Computed values

NaBeP (P6_3/mmc), (11-20) surface plane, 7.3 Å thick film; HSE06; mean nearest-neighbour distance: 2.270 Å; geometric slab thickness excluding atomic radii: 5.951 Å; minimum distance between any two atoms: 1.954 Å
Cs2KRhCl6 (Fm-3m), neutral Cl vacancy, 40-atom cell; r²SCAN; displacement d_max of the most displaced host atom: 0.225 Å
Zr2InAl (P4/mmm), Si atom occupying an Al lattice site (SiAl), substituted fraction x = 1/8; r2SCAN+SOC; average DOS within approximately ±0.4 eV of the Fermi level: 0.608 states/eV per atom
Ta4OsRu3 (C2); r²SCAN; average volume per atom: 16 Å³/atom
InSiTe3 (P-31m), Bi atom occupying a Si lattice site (BiSi), 8.33% Bi doping; HSE06+D3(BJ) (remark: doubtful); total spin magnetic moment of the cell: 0.500 Bohr magnetons; largest local magnetic moment (spin contribution): 0.089 Bohr magnetons
MoRu4Al3 (P4/mmm), neutral Ru vacancy (VRu), 32-atom host supercell, chemical potentials taken from the elemental phases; HSE06 (remark: doubtful: it includes the strain energy of another functional's geometry); E_f: 3.0 eV
LiLa2MoO6 (P21/c), neutral O vacancy (site 3 of 3), 40-atom cell; HSE06 (remark: doubtful: two programs disagree under PBEsol); largest local magnetic moment (spin contribution): 1.256 Bohr magnetons
SnSi7C8 (Pmm2); r2SCAN+SOC; ΔEf: -0.2 eV atom⁻¹
HfTeSe4 (P2/m), isolated sheet, 3-layer-thick film; PET-OMAD-S+D3(BJ) (machine-learned potential); cleaving energy: 0.6 J/m²
Ca2Pd3AgSb4 (P-4m2), neutral antisite Ca on the Pd sublattice (CaPd) (5-fold site), cell size N_atoms = 30; r²SCAN; mean outward NN displacement Δr around the defect: 0.300 Å; displacement d_max of the most displaced host atom: 0.483 Å
Sc3Ga2Al3N8 (P3m1), neutral Ga vacancy (VGa) (site 1 of 2), cell size N_atoms = 64; HSE06; mean outward NN displacement Δr around the defect: 0.236 Å; displacement d_max of the most displaced host atom: 0.247 Å
Mg2Zn3STe4 (R3m), (11-20) surface plane, 4.3 Å thick film; HSEsol; calculated minimum vertical band gap: 3.377 eV
HfTiSSe3 (C2/m), isolated sheet, 1L; r2SCAN+D3(BJ); mean nearest-neighbour distance: 2.523 Å; thickness between the outermost atoms: 3.160 Å; lattice constant a: 3.628 Å; b: 6.274 Å
Ni2AgIn (P-6m2), Cu atom occupying an Ag lattice site (CuAg) (site 2 of 3), substituted fraction x = 1/9; r²SCAN; average DOS within approximately ±0.4 eV of the Fermi level: 0.905 states/eV per atom
ZnSeO3 (Pnma), P atom occupying an O lattice site (PO) (1-fold site), 8.33% P doping; r2SCAN+D4; total spin magnetic moment of the cell: 1 Bohr magnetons; largest local magnetic moment (spin contribution): 0.418 Bohr magnetons
As4TeS5 (Cm); LDA; directionally averaged hole effective mass (harmonic mean): 0.469 m0
Ta2VC2 (R-3m), (11-20) surface, 9.2 Å film; r²SCAN; γ_surf: 3.6 J/m²
Sc4FeCo3 (I4/mmm); r²SCAN; average volume per atom: 15 Å³/atom
TiAu8 (I4/mmm), neutral Au vacancy (next to 11 Au and 1 Ti), 27-atom cell; r²SCAN; mean outward NN displacement Δr around the defect: -0.058 Å; displacement d_max of the most displaced host atom: 0.185 Å
Zr2Ge, (100) film, about 10 Å thick, with Ti for the outermost Zr; HSE06; net spin moment: 0.3 Bohr magnetons per atom
LuCuSrSe3 (Cmcm); PET-OMat-S (machine-learned potential); ΔEf: -1.5 eV atom⁻¹
V4InC2As (P-6m2), Cr atom occupying a vanadium lattice site (Cr_{V}) (site 2 of 2), substituted fraction x = 1/16; SevenNet-0 (machine-learned potential); substitutional energy: 0.7 eV
CrB-type TaB, vanadium atom occupying a Ta lattice site, substituted fraction x = 1/14; BEEF-vdW; average DOS within approximately ±0.4 eV of the Fermi level: 0.228 states/eV per atom
Pb6Se5Te (P-3m1), (10-10) surface plane, 7.5 Å thick film; HSE06; VBM depth below vacuum: 5.4 eV